DFT results

LDA gives LiCu2Zn [P4/mmm, #123] a lowest optical-branch frequency at the BZ center (negative for an imaginary mode) of 179.6 cm-1.
PET-MAD-S 1.6 (machine-learned potential) gives TiNbAl6 [C2/m, #12] a lowest optical-branch frequency at the BZ center (negative for an imaginary mode) of 169.5 cm-1.
rev-vdW-DF2 gives CdSnO2 [P4mm, #99] (pressurized to 0.5 GPa) a lowest optical-branch frequency at the BZ center (negative for an imaginary mode) of 111.8 cm-1.
PET-OMat-S (machine-learned potential) gives Ga2InAsSb2 [Imm2, #44] a lowest optical-branch frequency at the BZ center (negative for an imaginary mode) of 52.70 cm-1.
PBE predicts that Hg [P6/mmm, #191] has a lowest optical-branch frequency at the BZ center (negative for an imaginary mode) of 11.65 cm-1.
PBE+D3(BJ) gives AuI [P42/ncm, #138] a lowest optical-branch frequency at the BZ center (negative for an imaginary mode) of 18.63 cm-1, a direction-averaged optical dielectric constant of 7.611 and an orientationally averaged refractive index in the long-wavelength limit of 2.759.
r²SCAN predicts that Zr3Ni3Sb4 [I-43d] (at 2.5 GPa) has a lowest optical-branch frequency at the BZ center (negative for an imaginary mode) of 95.37 cm-1.
PBEsol gives chalcopyrite CuAlTe2 (+2.4% [110] uniaxial strain) a lowest optical-branch frequency at the BZ center (negative for an imaginary mode) of 54.35 cm-1.
SevenNet-0 (machine-learned potential) gives InScO3 [C2/m, #12] a lowest optical-branch frequency at the BZ center (negative for an imaginary mode) of 47.40 cm-1.
PET-MAD-S 1.6 (machine-learned potential) gives Ru3ZrN4 [C2/m, #12] a lowest optical-branch frequency at the BZ center (negative for an imaginary mode) of -186.1 cm-1.
PBE predicts that beta-Ge3N4 [P63/m, #176] (+1.6% [0001] uniaxial strain) has a lowest optical-branch frequency at the BZ center (negative for an imaginary mode) of 104.7 cm-1 and a direction-averaged optical dielectric constant of 5.330.
SevenNet-0 (machine-learned potential) gives TiSe2O6 [P21/c, #14] (under biaxial strain of +3% in the (100) plane) a lowest optical-branch frequency at the BZ center (negative for an imaginary mode) of 32.04 cm-1.
PBEsol predicts that CuCoAl2 [Fm-3m] has a lowest optical-branch frequency at the BZ center (negative for an imaginary mode) of 159.7 cm-1.
MACE-MPA-0 (machine-learned potential) gives MoNbN2 [P3m1, #156] a lowest optical-branch frequency at the BZ center (negative for an imaginary mode) of 89.56 cm-1.
MACE-MPA-0 (machine-learned potential) predicts that AlB2N2P [P3m1, #156] has a lowest optical-branch frequency at the BZ center (negative for an imaginary mode) of 161.4 cm-1.
PET-OMAD-S (machine-learned potential) gives AlNbO4 [P-4m2] a lowest optical-branch frequency at the BZ center (negative for an imaginary mode) of -76.26 cm-1.
PBEsol gives TaNbP2 [Imm2, #44] (+0.5% [010] uniaxial strain) a lowest optical-branch frequency at the BZ center (negative for an imaginary mode) of 162.6 cm-1.
PBE gives κ-Fe3AlC [Pm-3m, #221] (remark: doubtful) a lowest optical-branch frequency at the BZ center (negative for an imaginary mode) of 166.7 cm-1.
rVV10 gives beta-MgCl2 [P-3m1] a lowest optical-branch frequency at the BZ center (negative for an imaginary mode) of 154.1 cm-1.
PBE+D3(BJ) gives Cd2AsBr [R3m, #160] a lowest optical-branch frequency at the BZ center (negative for an imaginary mode) of 28.42 cm-1.
CHGNet 0.3.0 (machine-learned potential) predicts that ZrN [P63/mmc] (-1% biaxial strain in the (0001) plane) has a lowest optical-branch frequency at the BZ center (negative for an imaginary mode) of 108.3 cm-1.
LDA gives Y2ScInN4 [R-3m, #166] a lowest optical-branch frequency at the BZ center (negative for an imaginary mode) of 96.62 cm-1 and a direction-averaged optical dielectric constant of 9.857.
PBE predicts that a sheet of WMoTe4 has a lowest optical-branch frequency at the BZ center (negative for an imaginary mode) of 72.20 cm-1.
MACE-MPA-0 (machine-learned potential) gives PbSnTe2 [R-3m] a lowest optical-branch frequency at the BZ center (negative for an imaginary mode) of 25.56 cm-1.
MACE-MPA-0 (machine-learned potential) predicts that Cu2ScAlO4 [C2/m, #12] has a lowest optical-branch frequency at the BZ center (negative for an imaginary mode) of 92.08 cm-1.
PBE gives cubic perovskite BaZrO3 (under biaxial strain of -0.8% in the (110) plane) a lowest optical-branch frequency at the BZ center (negative for an imaginary mode) of 96.22 cm-1 and a direction-averaged optical dielectric constant of 4.876. Measurements on unstrained BaZrO3 (Pm-3m) find an electronic permittivity of 4.
PBE gives spinel MgIn2O4 a lowest optical-branch frequency at the BZ center (negative for an imaginary mode) of 82.20 cm-1.
PBE predicts that Ta2MoOs [Fm-3m, #225] (under biaxial strain of +1.5% in the (001) plane) has a lowest optical-branch frequency at the BZ center (negative for an imaginary mode) of 148.0 cm-1.
PET-OMat-S (machine-learned potential) gives IrCo2Ni [P3m1, #156] a lowest optical-branch frequency at the BZ center (negative for an imaginary mode) of 96.14 cm-1.
PBEsol gives CoIrNiAl [Pmmm, #47] a lowest optical-branch frequency at the BZ center (negative for an imaginary mode) of 144.0 cm-1.
PBE gives AgO [P42/mmc, #131] (under biaxial strain of +0.8% in the (001) plane) a lowest optical-branch frequency at the BZ center (negative for an imaginary mode) of 112.5 cm-1.
PET-OMat-S (machine-learned potential) predicts that Mn4CoPtNi2 [P4mm, #99] has a lowest optical-branch frequency at the BZ center (negative for an imaginary mode) of 78.77 cm-1.